DFT results

HfWO₄ (No. 119) by SevenNet-0 (machine-learned potential) (remark: doubtful: it relaxed to a cell whose proportions differ from the given one's by over 8%) → VRH shear modulus G 26.13 GPa, Young's modulus (Voigt–Reuss–Hill average) 73.30 GPa, C11 220.3 GPa, C12 87.54 GPa, C13 102.9 GPa, C33 133.6 GPa
Ti₆C₃N₂ (No. 12) by GFN1-xTB (tight binding) → VRH shear modulus G 95.85 GPa, Young's modulus (Voigt–Reuss–Hill average) 253.3 GPa, Voigt-Reuss-Hill Poisson ratio ν_VRH 0.321, longitudinal wave velocity of the polycrystalline aggregate 8.445 km/s, aggregate shear-wave velocity VS 4.335 km/s, elastic-constant Debye temperature TD 662.3 K
Sr2HgGe (P4/mmm), P4/mmm order with 67% unlike pairs by PBEsol → VRH shear modulus G 22.80 GPa, Young's modulus (Voigt–Reuss–Hill average) 57.01 GPa, Voigt-Reuss-Hill Poisson ratio ν_VRH 0.250, longitudinal wave velocity of the polycrystalline aggregate 3.244 km/s, aggregate shear-wave velocity VS 1.873 km/s, elastic-constant Debye temperature TD 202.3 K
Ti₃Ga₄ (No. 71) by PET-OMat-S (machine-learned potential) → VRH shear modulus G 53.95 GPa, Young's modulus (Voigt–Reuss–Hill average) 139.1 GPa, Voigt-Reuss-Hill Poisson ratio ν_VRH 0.289, longitudinal wave velocity of the polycrystalline aggregate 5.410 km/s, aggregate shear-wave velocity VS 2.946 km/s, elastic-constant Debye temperature TD 387.3 K
CoPtRh₃Al₃ (No. 99) by PBEsol → VRH shear modulus G 107.0 GPa, Young's modulus (Voigt–Reuss–Hill average) 276.3 GPa, C11 347.1 GPa, C12 134.5 GPa, C13 175.7 GPa, C33 319.9 GPa
MoAg7 (I4/mmm) by MACE-MPA-0 (machine-learned potential) (remark: not the ground state) → VRH shear modulus G 30.10 GPa, Young's modulus (Voigt–Reuss–Hill average) 81.20 GPa, largest normal-mode wavenumber at the simulation cell's Brillouin-zone center 162.0 cm-1, Voigt-Reuss-Hill Poisson ratio ν_VRH 0.349, longitudinal wave velocity of the polycrystalline aggregate 3.619 km/s, aggregate shear-wave velocity VS 1.744 km/s
Sr₂CoGe (No. 160), fixed Sr₂IrGe cell by MACE-MPA-0 (machine-learned potential) → VRH shear modulus G 10.59 GPa, Young's modulus (Voigt–Reuss–Hill average) 26.23 GPa, C11 38.38 GPa, C12 5.75 GPa, C13 7.59 GPa, C33 32.08 GPa
Hf3Co4Al (R-3m) by PET-OMat-S (machine-learned potential) → VRH shear modulus G 76.66 GPa, Young's modulus (Voigt–Reuss–Hill average) 197.2 GPa, C11 256.4 GPa, C12 99.57 GPa, C13 104.3 GPa, C33 253.2 GPa
ordered In₀.₇₅Ga₀.₂₅Te (No. 47) by PET-OMAD-S (machine-learned potential) → VRH shear modulus G 18.15 GPa, Young's modulus (Voigt–Reuss–Hill average) 48.21 GPa, Voigt-Reuss-Hill Poisson ratio ν_VRH 0.328, longitudinal wave velocity of the polycrystalline aggregate 3.216 km/s, aggregate shear-wave velocity VS 1.626 km/s, elastic-constant Debye temperature TD 178.8 K
BaPbIrGe2 (I4mm) by SevenNet-l3i5 (machine-learned potential) → VRH shear modulus G 20.92 GPa, Young's modulus (Voigt–Reuss–Hill average) 57.06 GPa, C11 112.5 GPa, C12 56.98 GPa, C13 50.25 GPa, C33 92.68 GPa
Mg₅Ag₆Pb (No. 71) by PET-MAD-S 1.6 (machine-learned potential) → VRH shear modulus G 20.11 GPa, Young's modulus (Voigt–Reuss–Hill average) 54.76 GPa, Voigt-Reuss-Hill Poisson ratio ν_VRH 0.361, longitudinal wave velocity of the polycrystalline aggregate 3.596 km/s, aggregate shear-wave velocity VS 1.676 km/s, elastic-constant Debye temperature TD 211.1 K
AuBiTe (No. 15) by PBEsol (remark: doubtful: it relaxed to a cell whose proportions differ from the given one's by over 8%) → VRH shear modulus G 16.19 GPa, Young's modulus (Voigt–Reuss–Hill average) 42.84 GPa, Voigt-Reuss-Hill Poisson ratio ν_VRH 0.323, longitudinal wave velocity of the polycrystalline aggregate 2.383 km/s, aggregate shear-wave velocity VS 1.219 km/s, elastic-constant Debye temperature TD 135.3 K
AgGa₂S₃Cl (No. 8) by PBEsol → VRH shear modulus G 15.54 GPa, Young's modulus (Voigt–Reuss–Hill average) 40.19 GPa, Voigt-Reuss-Hill Poisson ratio ν_VRH 0.293, longitudinal wave velocity of the polycrystalline aggregate 3.693 km/s, aggregate shear-wave velocity VS 1.997 km/s
HfZrPtTe₆ (No. 8) by rVV10 → VRH shear modulus G 16.13 GPa, Young's modulus (Voigt–Reuss–Hill average) 41.18 GPa, Voigt-Reuss-Hill Poisson ratio ν_VRH 0.276
CsLuTe₂ (No. 194) by MACE-MPA-0 (machine-learned potential) → VRH shear modulus G 12.99 GPa, Young's modulus (Voigt–Reuss–Hill average) 32.74 GPa, C11 36.49 GPa, C12 14.21 GPa, C13 13.19 GPa, C33 53.03 GPa
FePd₃Ag (No. 63) by MACE-MPA-0 (machine-learned potential) → VRH shear modulus G 51.28 GPa, Young's modulus (Voigt–Reuss–Hill average) 138.0 GPa, Voigt-Reuss-Hill Poisson ratio ν_VRH 0.345, longitudinal wave velocity of the polycrystalline aggregate 4.552 km/s, aggregate shear-wave velocity VS 2.213 km/s, elastic-constant Debye temperature TD 298.1 K
Co₇Cu (No. 225) by SevenNet-0 (machine-learned potential) → VRH shear modulus G 43.70 GPa, Young's modulus (Voigt–Reuss–Hill average) 119.5 GPa, C11 188.1 GPa, C12 130.4 GPa, C44 57.73 GPa, Voigt-Reuss-Hill Poisson ratio ν_VRH 0.367
V₆NiSi (No. 200) by SevenNet-l3i5 (machine-learned potential) → VRH shear modulus G 55.80 GPa, Young's modulus (Voigt–Reuss–Hill average) 151.9 GPa, C11 248.6 GPa, C12 149.9 GPa, C44 60.55 GPa, Voigt-Reuss-Hill Poisson ratio ν_VRH 0.361
RhRu₆Pt (No. 187) by PET-OMat-S (machine-learned potential) → VRH shear modulus G 140.5 GPa, Young's modulus (Voigt–Reuss–Hill average) 361.7 GPa, C11 482.6 GPa, C12 171.0 GPa, C13 176.4 GPa, C33 544.8 GPa
Hf₂TiRuO₈ (No. 12) by PET-OMat-S (machine-learned potential) → VRH shear modulus G 91.06 GPa, Young's modulus (Voigt–Reuss–Hill average) 239.1 GPa, Voigt-Reuss-Hill Poisson ratio ν_VRH 0.313, longitudinal wave velocity of the polycrystalline aggregate 6.705 km/s, aggregate shear-wave velocity VS 3.498 km/s, elastic-constant Debye temperature TD 512.0 K
Ta₄TiCrFe₂ (No. 123) by MACE-MPA-0 (machine-learned potential) → VRH shear modulus G 83.03 GPa, Young's modulus (Voigt–Reuss–Hill average) 221.9 GPa, C11 357.6 GPa, C12 142.3 GPa, C13 170.7 GPa, C33 352.5 GPa
ScIrCoGe (F-43m), on the lattice of ScIrCoSn by PET-OMat-S (machine-learned potential) → VRH shear modulus G 29.07 GPa, Young's modulus (Voigt–Reuss–Hill average) 80.68 GPa, C11 157.1 GPa, C12 101.5 GPa, C44 29.96 GPa, Voigt-Reuss-Hill Poisson ratio ν_VRH 0.388
RbKNaBi (No. 186) by LDA → VRH shear modulus G 8.99 GPa, Young's modulus (Voigt–Reuss–Hill average) 22.50 GPa, C11 30.55 GPa, C12 10.04 GPa, C13 7.46 GPa, C33 25.69 GPa
Pt₃Rh₃Al₂ (No. 47) by PET-OMat-S (machine-learned potential) → VRH shear modulus G 78.96 GPa, Young's modulus (Voigt–Reuss–Hill average) 211.1 GPa, Voigt-Reuss-Hill Poisson ratio ν_VRH 0.337, longitudinal wave velocity of the polycrystalline aggregate 4.860 km/s, aggregate shear-wave velocity VS 2.412 km/s, elastic-constant Debye temperature TD 330.5 K